Relaxed structures from a DFT study of Ti on Ge's site at the 30° Shockley partial in Ge (Fd-3m)

They can include metastable forms and reference structures, such as a clean host or a free molecule. Learned potentials proposed many of the starting structures, and made any amorphous part.

The defect in the dipole's cell (Ge575Ti, charge +2), relaxed in r2SCAN:
576
Lattice="21.4749 -19.7064 0.976 20.3655 19.7064 -0.8394 0 0 16.0607" pbc="T T T"
Ge 12.512 9.423 -0.339
Ge 28.777 10.241 -0.284
Ge 17.222 6.145 -0.165
Ge 26.499 6.956 -0.18
Ge 19.521 9.418 -0.157
Ge 26.473 9.409 -0.199
Ge 21.842 10.231 -0.152
Ge 14.845 10.251 -0.231
Ge 14.862 12.73 -0.224
Ge 24.164 13.51 -0.153
Ge 17.28 3.684 -0.091
Ge 24.253 3.68 -0.066
Ge 24.192 6.137 -0.132
Ge 19.544 6.957 -0.135
Ge 21.849 12.692 -0.127
Ge 17.206 13.526 -0.146
Ge 17.26 15.99 -0.077
Ge 24.203 15.969 -0.087
Ge 21.947 2.86 -0.046
Ge 19.602 16.809 -0.045
Ge 19.757 -0.416 0.091
Ge 15.201 0.403 0.077
Ge 22.06 0.402 0.073
Ge 19.895 -2.873 0.2
Ge 12.934 -0.43 0.155
Ge 12.97 -2.902 0.287
Ge 26.887 -2.879 0.291
Ge 29.33 -6.959 0.437
Ge 10.747 -6.304 0.459
Ge 31.664 -6.107 0.539
Ge 10.739 -3.896 0.455
Ge 31.67 -3.617 0.49
Ge 8.411 -7.03 0.576
Ge 6.139 -2.897 0.692
Ge 34.032 -2.815 0.854
Ge 6.206 -0.411 0.865
Ge 3.95 0.428 0.961
Ge 41.248 -0.421 1.074
Ge 38.944 0.416 1.11
Ge 4.235 2.885 1.199
Ge 34.229 -0.354 1.267
Ge 6.602 3.685 1.278
Ge 6.65 6.153 1.371
Ge 34.563 3.77 1.49
Ge 34.587 6.208 1.546
Ge 8.998 6.936 1.583
Ge 11.347 10.262 1.644
Ge 13.711 6.136 1.746
Ge 29.948 7.036 1.707
Ge 29.939 9.469 1.711
Ge 9.598 -0.654 1.79
Ge 11.435 2.809 1.753
Ge 32.257 3.011 1.753
Ge 13.756 3.67 1.834
Ge 27.666 6.156 1.822
Ge 16.038 6.961 1.822
Ge 16.023 9.429 1.791
Ge 18.353 10.238 1.844
Ge 25.313 10.224 1.817
Ge 25.311 12.677 1.837
Ge 18.459 2.864 1.942
Ge 25.419 2.866 1.947
Ge 27.713 3.7 1.883
Ge 20.712 6.138 1.884
Ge 23.027 6.952 1.876
Ge 23 9.41 1.855
Ge 18.367 12.703 1.866
Ge 20.694 13.516 1.886
Ge 23.069 16.804 1.94
Ge 20.774 3.678 1.95
Ge 20.746 15.978 1.957
Ge 16.291 -0.419 2.137
Ge 23.243 -0.42 2.085
Ge 30.075 -0.402 2.07
Ge 11.748 0.382 2.135
Ge 18.594 0.407 2.098
Ge 25.536 0.408 2.061
Ge 18.759 -16.824 2.186
Ge 21.081 -15.993 2.164
Ge 21.07 -3.691 2.219
Ge 16.425 -2.876 2.23
Ge 23.382 -2.877 2.229
Ge 21.14 -13.532 2.251
Ge 16.528 -12.689 2.308
Ge 23.465 -12.714 2.266
Ge 23.484 -10.25 2.303
Ge 16.529 -10.237 2.338
Ge 18.841 -9.422 2.299
Ge 18.816 -6.965 2.286
Ge 25.801 -6.974 2.333
Ge 21.13 -6.151 2.277
Ge 14.129 -3.708 2.294
Ge 28.088 -3.689 2.339
Ge 25.812 -9.439 2.351
Ge 14.175 -6.164 2.35
Ge 28.129 -6.155 2.415
Ge 9.58 -3.01 2.429
Ge 30.407 -2.831 2.419
Ge 32.228 0.643 2.355
Ge 30.494 -10.285 2.515
Ge 11.898 -9.456 2.462
Ge 11.882 -7.017 2.481
Ge 32.843 -6.96 2.576
Ge 7.254 -6.222 2.604
Ge 7.274 -3.781 2.647
Ge 35.188 -6.163 2.764
Ge 35.234 -3.695 2.836
Ge 7.574 0.374 2.796
Ge 37.601 -2.896 2.924
Ge 2.825 -0.427 2.952
Ge 0.538 0.415 2.999
Ge 37.88 -0.436 3.135
Ge 35.621 0.405 3.196
Ge 7.8 2.821 3.27
Ge 35.701 2.884 3.438
Ge 10.176 6.077 3.626
Ge 33.433 7.015 3.572
Ge 10.172 3.581 3.686
Ge 31.102 3.89 3.724
Ge 31.096 6.296 3.711
Ge 12.51 6.934 3.728
Ge 12.514 9.418 3.68
Ge 28.783 10.25 3.744
Ge 26.503 6.969 3.834
Ge 26.476 9.422 3.819
Ge 14.851 10.234 3.791
Ge 14.874 12.704 3.807
Ge 14.951 2.855 3.887
Ge 28.875 2.888 3.887
Ge 17.274 3.681 3.929
Ge 24.253 3.683 3.949
Ge 17.215 6.145 3.852
Ge 24.197 6.141 3.885
Ge 19.54 6.955 3.882
Ge 19.52 9.419 3.858
Ge 21.842 10.233 3.864
Ge 21.853 12.696 3.887
Ge 17.211 13.514 3.879
Ge 24.173 13.511 3.861
Ge 24.219 15.973 3.924
Ge 28.907 0.417 4.049
Ge 21.95 2.862 3.971
Ge 17.27 15.976 3.957
Ge 19.605 16.804 3.98
Ge 19.792 -0.414 4.102
Ge 26.643 -0.419 4.11
Ge 15.08 0.401 4.127
Ge 22.089 0.405 4.087
Ge 22.222 -16.821 4.165
Ge 17.636 -15.982 4.217
Ge 24.559 -15.991 4.189
Ge 17.596 -3.695 4.239
Ge 19.899 -2.872 4.215
Ge 12.769 -0.454 4.233
Ge 17.676 -13.524 4.295
Ge 24.623 -13.528 4.277
Ge 19.99 -12.705 4.267
Ge 26.962 -12.719 4.343
Ge 19.999 -10.244 4.303
Ge 22.318 -9.43 4.307
Ge 15.347 -6.971 4.346
Ge 22.297 -6.969 4.294
Ge 17.654 -6.151 4.295
Ge 24.619 -6.159 4.324
Ge 24.563 -3.699 4.259
Ge 12.972 -2.902 4.31
Ge 26.879 -2.87 4.303
Ge 13.07 -10.26 4.437
Ge 26.989 -10.248 4.372
Ge 15.371 -9.422 4.354
Ge 29.337 -6.954 4.447
Ge 29.328 -9.438 4.494
Ge 10.7 -6.17 4.485
Ge 31.675 -6.102 4.543
Ge 10.681 -3.707 4.489
Ge 31.69 -3.608 4.484
Ge 8.402 -7.012 4.603
Ge 6.181 -2.932 4.7
Ge 34.083 -2.864 4.847
Ge 6.393 -0.462 4.814
Ge 4.087 0.404 4.928
Ge 32.318 0.634 4.927
Ge 41.247 -0.43 5.137
Ge 34.464 -0.429 5.182
Ge 38.971 0.414 5.192
Ge 4.254 2.873 5.204
Ge 6.615 3.676 5.274
Ge 6.658 6.147 5.375
Ge 34.596 3.777 5.469
Ge 34.599 6.214 5.549
Ge 32.305 2.984 5.616
Ge 9.003 6.934 5.592
Ge 29.943 9.46 5.743
Ge 11.346 10.266 5.658
Ge 11.403 2.792 5.784
Ge 13.7 6.123 5.768
Ge 27.664 6.16 5.838
Ge 16.03 6.952 5.845
Ge 29.955 7.025 5.751
Ge 16.021 9.42 5.816
Ge 25.311 10.222 5.837
Ge 13.737 3.651 5.855
Ge 27.706 3.706 5.882
Ge 20.714 6.139 5.9
Ge 23.029 6.952 5.892
Ge 22.999 9.409 5.872
Ge 18.353 10.231 5.863
Ge 18.372 12.695 5.888
Ge 25.304 12.673 5.862
Ge 20.699 13.514 5.903
Ge 30.286 -0.37 5.959
Ge 18.466 2.866 5.958
Ge 25.416 2.865 5.966
Ge 20.779 3.68 5.968
Ge 20.755 15.976 5.975
Ge 23.08 16.805 5.952
Ge 16.328 -0.42 6.109
Ge 23.23 -0.42 6.127
Ge 18.621 0.409 6.089
Ge 25.521 0.408 6.11
Ge 18.764 -16.819 6.206
Ge 21.084 -15.986 6.186
Ge 21.069 -3.691 6.236
Ge 16.429 -2.877 6.238
Ge 23.381 -2.877 6.245
Ge 21.141 -13.525 6.269
Ge 16.538 -12.684 6.317
Ge 23.465 -12.705 6.284
Ge 23.487 -10.241 6.318
Ge 18.843 -9.42 6.315
Ge 18.816 -6.964 6.306
Ge 25.812 -6.962 6.345
Ge 21.129 -6.15 6.295
Ge 14.135 -3.712 6.315
Ge 28.111 -3.667 6.341
Ge 11.575 0.357 6.257
Ge 16.532 -10.233 6.351
Ge 11.899 -9.461 6.448
Ge 25.818 -9.429 6.367
Ge 11.886 -7.023 6.444
Ge 14.181 -6.168 6.358
Ge 28.144 -6.14 6.424
Ge 30.445 -2.809 6.413
Ge 30.496 -10.286 6.528
Ge 32.839 -6.954 6.593
Ge 7.245 -6.227 6.637
Ge 9.546 -2.999 6.579
Ge 7.251 -3.789 6.703
Ge 35.188 -6.177 6.784
Ge 35.24 -3.715 6.861
Ge 37.595 -2.895 6.946
Ge 2.892 -0.426 6.926
Ge 7.387 0.412 6.918
Ge 0.602 0.414 6.997
Ge 37.807 -0.426 7.18
Ge 35.533 0.448 7.226
Ge 9.527 -0.647 7.251
Ge 7.763 2.844 7.303
Ge 35.679 2.911 7.454
Ge 10.166 6.083 7.645
Ge 33.443 7.014 7.581
Ge 10.153 3.589 7.708
Ge 31.162 3.716 7.691
Ge 31.148 6.172 7.705
Ge 12.504 6.937 7.744
Ge 12.511 9.421 7.695
Ge 26.474 9.409 7.837
Ge 14.847 10.24 7.813
Ge 28.78 10.234 7.767
Ge 14.869 12.714 7.836
Ge 14.963 2.853 7.9
Ge 28.882 2.896 7.879
Ge 17.279 3.685 7.942
Ge 17.221 6.146 7.869
Ge 24.194 6.137 7.905
Ge 19.543 6.957 7.898
Ge 26.501 6.956 7.854
Ge 19.52 9.419 7.877
Ge 21.84 10.232 7.882
Ge 21.847 12.694 7.908
Ge 17.21 13.516 7.894
Ge 24.162 13.511 7.881
Ge 24.201 15.971 7.948
Ge 29.088 0.452 7.976
Ge 21.952 2.859 7.992
Ge 24.259 3.68 7.97
Ge 17.269 15.979 7.977
Ge 19.609 16.807 7.995
Ge 19.762 -0.415 8.133
Ge 26.784 -0.417 8.084
Ge 15.198 0.403 8.11
Ge 22.068 0.402 8.12
Ge 22.235 -16.819 8.177
Ge 17.63 -15.985 8.235
Ge 24.572 -15.993 8.194
Ge 19.896 -2.873 8.232
Ge 12.932 -0.43 8.187
Ge 17.673 -13.524 8.311
Ge 24.63 -13.53 8.286
Ge 19.989 -12.705 8.284
Ge 20.001 -10.244 8.318
Ge 22.321 -9.427 8.323
Ge 22.305 -6.965 8.308
Ge 24.628 -6.153 8.336
Ge 17.645 -6.15 8.312
Ge 17.59 -3.691 8.256
Ge 24.576 -3.69 8.269
Ge 12.969 -2.902 8.319
Ge 26.901 -2.872 8.312
Ge 26.969 -12.725 8.353
Ge 26.992 -10.252 8.384
Ge 15.367 -9.428 8.37
Ge 15.338 -6.975 8.364
Ge 13.056 -10.245 8.45
Ge 29.329 -9.438 8.506
Ge 29.336 -6.953 8.46
Ge 10.746 -6.303 8.491
Ge 10.737 -3.895 8.487
Ge 31.678 -3.594 8.502
Ge 8.412 -7.034 8.62
Ge 31.669 -6.093 8.562
Ge 6.136 -2.895 8.726
Ge 34.07 -2.877 8.861
Ge 6.201 -0.409 8.9
Ge 3.942 0.428 8.999
Ge 41.279 -0.426 9.134
Ge 34.453 -0.45 9.211
Ge 38.989 0.412 9.197
Ge 4.232 2.885 9.232
Ge 6.6 3.686 9.309
Ge 6.649 6.153 9.401
Ge 34.592 3.758 9.514
Ge 34.598 6.199 9.561
Ge 8.997 6.938 9.613
Ge 32.302 2.942 9.703
Ge 29.983 6.965 9.738
Ge 29.957 9.42 9.749
Ge 11.344 10.269 9.673
Ge 9.596 -0.653 9.82
Ge 11.433 2.81 9.784
Ge 13.709 6.136 9.778
Ge 16.022 9.427 9.834
Ge 13.754 3.67 9.865
Ge 27.736 3.692 9.9
Ge 20.712 6.137 9.916
Ge 27.679 6.147 9.854
Ge 16.036 6.96 9.859
Ge 23.026 6.952 9.908
Ge 23 9.409 9.887
Ge 18.352 10.238 9.88
Ge 25.312 10.223 9.851
Ge 18.366 12.702 9.908
Ge 25.311 12.676 9.87
Ge 20.692 13.517 9.922
Ge 18.46 2.863 9.974
Ge 25.44 2.859 9.983
Ge 20.775 3.678 9.983
Ge 20.745 15.978 9.999
Ge 23.068 16.805 9.977
Ge 23.289 -0.419 10.122
Ge 30.173 -0.399 10.052
Ge 18.59 0.406 10.131
Ge 25.607 0.404 10.089
Ge 32.442 0.533 10.077
Ge 18.764 -16.82 10.223
Ge 21.086 -15.991 10.198
Ge 21.078 -3.689 10.249
Ge 16.288 -0.421 10.169
Ge 11.745 0.383 10.166
Ge 21.143 -13.529 10.283
Ge 16.537 -12.691 10.336
Ge 23.468 -12.712 10.297
Ge 23.487 -10.247 10.333
Ge 18.843 -9.421 10.328
Ge 18.82 -6.964 10.316
Ge 21.134 -6.148 10.307
Ge 14.128 -3.712 10.324
Ge 16.423 -2.879 10.261
Ge 23.395 -2.876 10.258
Ge 16.532 -10.238 10.366
Ge 25.815 -9.436 10.38
Ge 25.806 -6.97 10.36
Ge 14.174 -6.168 10.38
Ge 28.136 -6.155 10.441
Ge 28.103 -3.688 10.355
Ge 30.493 -10.282 10.545
Ge 11.9 -9.464 10.489
Ge 11.881 -7.023 10.51
Ge 9.579 -3.009 10.46
Ge 30.426 -2.837 10.456
Ge 32.836 -6.95 10.61
Ge 7.253 -6.22 10.639
Ge 7.274 -3.78 10.68
Ge 35.177 -6.148 10.811
Ge 7.574 0.376 10.826
Ge 35.206 -3.674 10.908
Ge 37.584 -2.891 10.962
Ge 2.825 -0.427 10.999
Ge 0.536 0.413 11.061
Ge 37.846 -0.431 11.197
Ge 35.563 0.379 11.306
Ge 7.8 2.823 11.3
Ge 35.699 2.868 11.475
Ge 33.455 6.998 11.597
Ge 10.171 3.583 11.716
Ge 10.175 6.08 11.656
Ge 12.511 9.423 11.71
Ge 31.191 3.765 11.777
Ge 31.14 6.214 11.757
Ge 12.508 6.938 11.758
Ge 26.48 9.414 11.848
Ge 14.844 10.246 11.828
Ge 28.79 10.232 11.767
Ge 14.949 2.854 11.917
Ge 28.894 2.884 11.925
Ge 17.215 6.141 11.884
Ge 24.202 6.137 11.913
Ge 19.538 6.955 11.913
Ge 26.511 6.959 11.865
Ge 19.52 9.417 11.89
Ge 21.841 10.233 11.895
Ge 14.86 12.722 11.851
Ge 21.854 12.695 11.919
Ge 17.2 13.524 11.915
Ge 24.173 13.512 11.892
Ge 21.957 2.86 12
Ge 17.272 3.678 11.958
Ge 24.263 3.679 11.979
Ge 17.25 15.988 11.998
Ge 24.222 15.973 11.956
Ge 19.59 16.806 12.016
Ge 19.8 -0.416 12.127
Ge 22.102 0.403 12.11
Ge 29.002 0.4 12.109
Ge 22.218 -16.821 12.202
Ge 24.557 -15.992 12.222
Ge 19.902 -2.874 12.244
Ge 26.708 -0.444 12.158
Ge 15.076 0.4 12.156
Ge 17.629 -15.982 12.252
Ge 17.676 -13.524 12.329
Ge 24.621 -13.529 12.31
Ge 19.991 -12.704 12.298
Ge 20.001 -10.242 12.333
Ge 22.321 -9.428 12.337
Ge 22.303 -6.966 12.324
Ge 17.654 -6.155 12.324
Ge 17.596 -3.697 12.268
Ge 24.575 -3.694 12.289
Ge 12.971 -2.904 12.34
Ge 26.907 -2.896 12.339
Ge 12.766 -0.456 12.262
Ge 26.959 -12.72 12.374
Ge 26.986 -10.251 12.402
Ge 15.37 -9.431 12.384
Ge 15.346 -6.977 12.375
Ge 24.627 -6.157 12.354
Ti 31.593 1.014 12.412
Ge 13.067 -10.271 12.464
Ge 29.323 -9.441 12.525
Ge 29.329 -6.96 12.478
Ge 10.7 -6.174 12.514
Ge 10.681 -3.711 12.518
Ge 31.677 -3.613 12.536
Ge 8.407 -7.024 12.628
Ge 31.656 -6.101 12.577
Ge 6.181 -2.927 12.73
Ge 6.398 -0.46 12.846
Ge 34.001 -2.718 12.856
Ge 4.094 0.406 12.963
Ge 33.912 -0.185 13.071
Ge 41.207 -0.428 13.189
Ge 4.255 2.875 13.236
Ge 38.915 0.413 13.258
Ge 6.615 3.678 13.305
Ge 6.658 6.148 13.406
Ge 34.598 3.796 13.512
Ge 34.603 6.225 13.589
Ge 9.003 6.937 13.623
Ge 11.344 10.272 13.689
Ge 11.403 2.792 13.813
Ge 13.699 6.124 13.797
Ge 29.965 6.99 13.78
Ge 16.02 9.42 13.843
Ge 29.951 9.436 13.76
Ge 32.371 2.883 13.857
Ge 13.737 3.652 13.884
Ge 27.726 3.69 13.939
Ge 20.715 6.138 13.926
Ge 27.668 6.146 13.869
Ge 16.03 6.952 13.873
Ge 23.029 6.951 13.917
Ge 23 9.408 13.899
Ge 18.351 10.233 13.892
Ge 25.312 10.22 13.864
Ge 18.37 12.698 13.915
Ge 25.306 12.672 13.889
Ge 20.697 13.515 13.931
Ge 18.465 2.863 13.984
Ge 25.427 2.865 13.996
Ge 20.777 3.679 13.993
Ge 20.753 15.976 14.002
Ge 23.079 16.805 13.98
Ge 16.327 -0.421 14.134
Ge 23.244 -0.422 14.144
Ge 18.619 0.407 14.111
Ge 25.542 0.409 14.141
Ge 18.749 -16.821 14.245
Ge 21.073 -15.988 14.22
Ge 30.47 -0.344 14.236
Ge 21.136 -13.527 14.302
Ge 23.461 -12.707 14.316
Ge 23.485 -10.243 14.35
Ge 18.845 -9.418 14.346
Ge 18.817 -6.962 14.336
Ge 21.131 -6.15 14.325
Ge 14.135 -3.715 14.344
Ge 21.072 -3.691 14.265
Ge 16.428 -2.879 14.267
Ge 23.387 -2.879 14.275
Ge 11.577 0.357 14.287
Ge 16.542 -12.68 14.351
Ge 16.534 -10.23 14.384
Ge 25.815 -9.432 14.398
Ge 25.809 -6.965 14.379
Ge 14.18 -6.171 14.387
Ge 28.114 -3.676 14.393
Ge 11.901 -9.468 14.477
Ge 11.886 -7.029 14.472
Ge 28.141 -6.147 14.459
Ge 30.441 -2.814 14.482
Ge 30.494 -10.283 14.559
Ge 32.83 -6.948 14.621
Ge 9.548 -3 14.608
Ge 7.246 -6.226 14.658
Ge 7.253 -3.788 14.728
Ge 35.159 -6.111 14.805
Ge 35.178 -3.621 14.868
Ge 7.394 0.414 14.947
Ge 37.549 -2.866 14.973
Ge 2.892 -0.426 14.954
Ge 0.601 0.415 15.022
Ge 37.613 -0.389 15.198
Ge 35.252 0.454 15.193
Ge 9.531 -0.647 15.281
Ge 7.766 2.846 15.333
Ge 35.646 2.892 15.504
Ge 33.437 7.019 15.621
Ge 10.155 3.59 15.739
Ge 10.167 6.084 15.675
Ge 31.145 3.765 15.789
Ge 31.131 6.206 15.772
Ge 12.505 6.938 15.773
Ge 14.964 2.853 15.928
Ge 28.882 2.875 15.946
Ge 26.728 -0.426 16.144
Ge 29.018 0.415 16.057
Ge 22.233 -16.82 16.206
Ge 24.57 -15.993 16.225
Ge 17.604 -15.993 16.271
Ge 17.662 -13.531 16.346
Ge 24.628 -13.531 16.317
Ge 19.979 -12.71 16.317
Ge 19.997 -10.248 16.35
Ge 22.3 -6.97 16.34
Ge 17.645 -6.15 16.342
Ge 17.59 -3.691 16.285
Ge 24.567 -3.697 16.305
Ge 26.967 -12.727 16.384
Ge 26.989 -10.255 16.416
Ge 15.366 -9.426 16.402
Ge 22.317 -9.432 16.354
Ge 15.337 -6.974 16.394
Ge 24.623 -6.158 16.37
Ge 13.055 -10.242 16.485
Ge 29.325 -9.442 16.539
